methylated amorphous SiO2 (a model of SiOCH), with 2.8 Si-CH3 and 1.4 OH per nm², bis(ethylcyclopentadienyl)ruthenium adsorbed on a full inhibitor layer of (diethylamino)trimethylsilane (bound by SiMe3(NEt2) + H* → SiC3H9* + C4H11N; 0.7 per nm²), 1.45 nm² cell, gas at 10 Pa by transition-state theory on r²SCAN+rVV10 (remark: not checked against measurements; one patch of a glass that a learned potential made; the slab may have a lower form; with estimated vibrations) => log10 of the equilibrium fractional coverage by the intact molecule, ignoring reactions (250 °C) -7.9
freestanding Hf0.5Zr0.5O2 membrane with (-101) faces and 8 cation layers, derived from the monoclinic P21/c polymorph, Hf planes alternating with Zr planes, HF coverage: 1 per 35 Å² cell on each face by r²SCAN+rVV10 (remark: not checked against measurements) => mean bond length in cation layer 1 (counted from the surface, mean of both faces) 2.085 Å, mean bond length in cation layer 2 (counted from the surface, mean of both faces) 2.134 Å, mean bond length in cation layer 3 (counted from the surface, mean of both faces) 2.135 Å, mean bond length in cation layer 4 (counted from the surface, mean of both faces) 2.134 Å
clean W(110) surface, reaction Ru(chd)(CO)3 → C9H7O3Ru* + H* (by C-H scission; Ru(chd)(CO)3 = tricarbonyl(1,3-cyclohexadiene)ruthenium), lateral cell area 1.13 nm², under 10 Pa of gas by transition-state theory on r²SCAN+rVV10 (remark: this method missed its lab check on sticking probabilities; assumes that the H is carried off; with estimated vibrations) => log10 of the net rate per site in s⁻¹, ignoring competing reactions (150 °C) -6.9, log10 of the net rate per site in s⁻¹, ignoring competing reactions (250 °C) -3.1, log10 of the net rate per site in s⁻¹, ignoring competing reactions (350 °C) -0.5, log10 of the net rate per site in s⁻¹, ignoring competing reactions (450 °C) 1.4
cubic Y2O3 (No. 206), tantalum interstitial defect by HSE06 hybrid DFT (remark: a lower state may be missing; spin-orbit coupling matters here, and is left out; less sure for a partly filled d or f shell; a charge may not be stable; the host's gap may be too narrow; this method missed its lab check) => transition level above valence band (+4/+3) 2.97 eV, transition level below conduction band (+4/+3) 2.68 eV
reaction Al(dmap)I2* → Al(dmap)I* + I* on Al-terminated θ-CuAl2(001), dmap: 1-dimethylamino-2-propoxide by r²SCAN+rVV10//rev-vdW-DF2 (remark: this method puts whole depositions too far uphill) => reaction energy (each species adsorbed separately) -0.10 eV
free-standing α-Al2O3(01-12) thin film (corundum, R-3c, 8 cation layers), planes indexed using lattice constants 4.8, 4.8, 13.0 Å, after adsorption of 1 HCl on each face of the 24 Å² cell by r²SCAN+rVV10 (remark: the same calculation in HSE06 missed its lab check; sensitive to the arrangement of H; the k-mesh can miss a band edge) => ionisation energy (from the bulk band edge, mean of both faces) 9.11 eV
gas-phase dissociative ionization e⁻ + Ni(vtms)(CO)2 → Ni(CO)2⁺ + SiMe3(vinyl) + 2 e⁻, vtms: vinyltrimethylsilane by ωB97M-V//ωB97X-D3(BJ) (remark: not checked against measurements; far from the other functionals; the double hybrid and the other functionals disagree) => thermochemical threshold energy at 0 K 8.70 eV
Si(111) with a monolayer of H (one on each outermost Si atom), etch step (*Si)GeH2(OH) + HCl(g) → *SiH + GeH2Cl(OH)(g) (HCl breaking the last Ge-Si back bond), 1.15 nm² surface cell by r²SCAN+rVV10 => length of the new Si-H bond in the product 1.49 Å
WSi2 (tungsten silicide) (No. 139), indium diffusion via vacancies, substituting for Si, as a complex with a vacant Si site by RPBE on r²SCAN geometries (remark: the same calculation in r2SCAN missed its lab check; may not be converged with the cell's size) => activation energy of diffusion at a fixed vacancy concentration 0.61 eV
freestanding (111)-oriented nonpolar Pbcn HfO2 thin film with a thickness of 5 cation layers, indexed using lattice parameters 4.9, 5.7 and 5.2 Å, applied biaxial strain of -1.5%, nothing adsorbed by r²SCAN on r²SCAN+rVV10 geometries (remark: not checked against measurements) => energy of the equally strained crystal that it was cut from relative to the bulk monoclinic (P21/c) phase without strain 116.4 meV per cation
freestanding anatase (I41/amd) TiO2 (112) slab with 6 cation layers, relaxed in-plane lattice parameters, as-cut surface areas, clean surfaces by one-shot HSE06 on r²SCAN+rVV10 orbitals and geometries (remark: not checked against measurements; one-shot gaps come out too wide in this compound; the k-mesh can miss a band edge) => electron affinity (mean of both faces) 4.67 eV, calculated band gap (counting any surface states) 4.21 eV
interstitial N at the coincidence interface of NiAl(110) with Ta-terminated WC-type TaN(0001), 1 solute per 1.51 nm², 13:20 surface unit cell match, twist angle 16.1°, TaN strain 1.5% and -0.6% by r2SCAN meta-GGA (remark: not checked against measurements; an idealized interface, with no sites tried inside the TaN; the host has moments that may be an artifact; the conductor would break within itself first) => free-surface segregation energy from an interstitial site in bulk NiAl (negative if bound) (solute on the NiAl fracture surface) -1.79 eV
the aqueous conversion of [Pb(C3H2O4)(H2O)3] (distorted seesaw, singlet, ligand bound by 1 carboxyl O) to [Pb(C3H2O4)(H2O)2] (seesaw, singlet, ligand bound by 2 carboxyl O), balanced by liquid water; ligand, in any protonation state: malonate by r²SCAN-D4/SMD//B3LYP-D4 with no outer waters (remark: not checked against measurements) => standard Gibbs energy change at 25 °C -4.5 kJ/mol
saddle point of the gas-phase H2O + Si(OCH3)(OSiH3)3 → CH3OH + Si(OH)(OSiH3)3 reaction, singlet path; second reactant: a molecular model of a methoxy group; surface modeled: silica by ωB97X-D3(BJ) => magnitude of the imaginary frequency 908 cm-1, total Hirshfeld charge on the first reactant's atoms 0.07 e
non-crystalline In–Ga–Zn oxide with [In]:[Ga]:[Zn] = 3:2:1, O atom (bonded to 1 In, 2 Ga and 1 Zn; 3.78 Å from the defect) at an O vacancy holding two H (charge 0; as two H on metals; the missing O was bonded to 2 In and 1 Zn; nearest metals In at 2.0 Å, Zn at 2.3 Å, In at 2.4 Å, Ga at 2.8 Å and Ga at 3.4 Å) by r2SCAN meta-GGA (remark: such values missed their lab check; a learned potential made the glass) => quadrupole coupling C_Q of ¹⁷O 3.44 MHz, field-gradient asymmetry η 0.61
reaction TaCp(CO)2* → TaCp(CO)* + CO* on Al-terminated Al3Ta(110) by RPBE//rev-vdW-DF2 => activation barrier from the adsorbed reactant 0.73 eV
Si dangling bond backed by two O and one Si near the SiO2/Si(001) interface (model 2), 0.9 Å into the amorphous SiO2 from interface 1, total charge 0, reaction: Si• + HCl → Si-Cl + H by r²SCAN + harmonic transition-state theory (remark: one path at one site in one model; a route with other bond changes is lower; only H's modes are counted; no tunnelling; not checked against measurements) => kinetic isotope effect on the forward rate, hydrogen over deuterium (at 125 °C) 4.3, kinetic isotope effect on the forward rate, hydrogen over deuterium (at 400 °C) 2.4, kinetic isotope effect on the reverse rate, hydrogen over deuterium (at 125 °C) 1.4, kinetic isotope effect on the reverse rate, hydrogen over deuterium (at 400 °C) 1.4
intermetallic NiAl (No. 221), relaxed [111] tensile loading at a fixed hydrostatic pressure of 8 GPa, with the pressurized crystal as the stress and strain reference by r2SCAN meta-GGA (remark: past the first instability in r2SCAN) => shortest Ni-Al distance (among the unstrained crystal's neighbours, at the highest stress) 2.41 Å, longest Ni-Al distance (among the unstrained crystal's neighbours, at the highest stress) 3.05 Å, shortest Ni-Ni distance (among the unstrained crystal's neighbours, at the highest stress) 2.99 Å, longest Ni-Ni distance (among the unstrained crystal's neighbours, at the highest stress) 2.99 Å, shortest Al-Al distance (among the unstrained crystal's neighbours, at the highest stress) 2.99 Å, longest Al-Al distance (among the unstrained crystal's neighbours, at the highest stress) 2.99 Å
InGaZnO4 (indium gallium zinc oxide) (No. 10), tin dopant on a gallium site neighboring a nitrogen dopant on an oxygen site, Ga and Zn ordered in rows, charge +1, spin 1/2, on the O site with 2 Ga and 2 Zn at a mean 2.03 Å, about C1 symmetry, nucleus: Zn with 4 O at 1.93 to 2.04 Å, 2.52 Å from the atom with the most spin by PBEsol on HSE06 geometries (remark: the sign means little, as η is near 1) => quadrupole coupling eQVzz/h of ⁶⁷Zn 8.95 MHz
InF3(01-12) surface, reaction In* + 3 F* + 3 HCOOH(g) → In vacancy + In(HCOO)3(g) + 3 HF(g) at a top In atom (originally bonded to 6 F), 1.17 nm² surface cell by RPBE//r²SCAN+rVV10 (remark: r2SCAN+rVV10 missed its lab check on which materials etch) => overall reaction energy per atom removed 2.48 eV
amorphous ternary oxide containing indium and gallium in a mole ratio of 3 to 1, O atom (bonded to 4 In at 2.18 to 2.32 Å), sample 2, generated by quenching, no defect introduced by HSE06 on r²SCAN geometries (remark: such values missed their lab check; a learned potential made the glass) => quadrupole coupling C_Q of ¹⁷O 3.63 MHz
reaction CH2NH2* → CH2* + NH2* on Mo/Si-terminated tetragonal MoSi2(110) by optB88-vdW//rev-vdW-DF2 (remark: not checked against measurements) => reaction energy (each species adsorbed separately) -0.65 eV
second intermediate in the aqueous cleavage of the Si-N bond of SiF3-NHSiH3 (a cluster model of silicon nitride) by acetic acid, 3 further explicit waters, etchant at 1 mol/L, associative path; at this point: adduct by ωB97M-V/SMD//B3LYP-D4 => Si-N Wiberg bond order (bond to the leaving group) 0.70, intrinsic atomic orbital charge on the central Si 1.96 e, intrinsic atomic orbital charge on the leaving N -1.17 e, Si-O Wiberg bond order (new bond) 0.67
clean Rh(111) surface, Cl atom (bonded to 3 Rh of the surface) of reacted AlCl3 (split into AlCl2 (on Rh) and Cl (on Rh)), adsorbed at an areal density of 1.01/nm² by RPBE ΔSCF on r²SCAN+rVV10 geometries (remark: not checked against measurements; other products may be lower) => core-level Cl 2p3/2 binding-energy shift (relative to Cl bonded to Al in gaseous AlCl3, after adding the adsorbate-free surface's work function) -2.56 eV
gaseous AlH(vinyl)⁺, singlet, cation of: hydrido(vinyl)aluminium by ωB97X-D3(BJ) => Hirshfeld charge on the Al atom 0.99 e, Hirshfeld charge on the lone H on the central Al -0.05 e, Hirshfeld charge on the vinyl ligand 0.07 e
the gas-phase ion-pair formation e⁻ + CF3CHFCHF2 → CHF2CHF⁻ (as loosely held pieces) + CF3⁺ + e⁻, parent molecule: 1,1,1,2,3,3-hexafluoropropane by B2GP-PLYP-D3(BJ)//ωB97X-D3(BJ) (remark: not checked against measurements) => thermochemical threshold energy at 0 K 11.09 eV
LaInO3 perovskite, SG Pnma, σ_ij = 0, pseudocubic a ≤ b ≤ c by DFT (PBEsol) (remark: the same calculation in PBEsol on the r2SCAN+rVV10 structure missed its lab check) => optical permittivity along a 4.84, optical permittivity along b 5.00, optical permittivity along c 5.00
gas-phase reaction e + Fe(C6H6) → Fe⁺ + C6H6 + 2e by CCSD(T)//ωB97X-D3(BJ) (remark: not checked against measurements; a large triples correction; a ground state's spin is unsure) => thermochemical threshold energy at 0 K 8.69 eV
Si + S system (two neutral atoms in free space), lowest potential curve found, separated-atom asymptote set to zero by scalar-relativistic MP2 (remark: not checked against measurements) => interaction energy (0.45 Å apart) 807.7 eV, interaction energy (0.5 Å apart) 594.4 eV, interaction energy (0.6 Å apart) 339.5 eV, interaction energy (0.7 Å apart) 208.1 eV, interaction energy (0.8 Å apart) 134.7 eV, interaction energy (0.9 Å apart) 90.10 eV
amorphous Ta2O5 network, one He atom, diffusion bottleneck of a single cell, in an Ta7O7 ring, centered 1.73 Å from the closest atom of the guest-free glass, closest contact d(He–O) = 2.09 Å by r²SCAN on r²SCAN+rVV10 geometries (remark: not checked against measurements; a learned potential made the glass) => barrier to permeation (highest point of the easiest path through the glass, relative to the free gas) 0.87 eV, barrier to diffusion (highest point of the easiest path through the glass, relative to the lowest site) 0.82 eV
clean Ru(0001) surface, TaCl5 adsorbed on a full inhibitor layer of aniline (bound by aniline → C6H6N* + ½ H2; 1.9 per nm²), less one molecule per cell,, lateral cell area 1.57 nm², under 10 Pa of gas by transition-state theory on r²SCAN+rVV10 (remark: not checked against measurements; with estimated vibrations) => log10 of the equilibrium fractional coverage by the intact molecule, ignoring reactions (400 °C) 0.0
Ge, silver interstitial defect, in the most stable geometry along its diffusion pathway by HSE06 hybrid DFT (remark: the same calculation in r2SCAN missed its lab check) => relaxation volume (charge +1, Fermi level at the valence band top) 18.6 Å³, relaxation volume (charge +1, Fermi level at the conduction band bottom) 26.7 Å³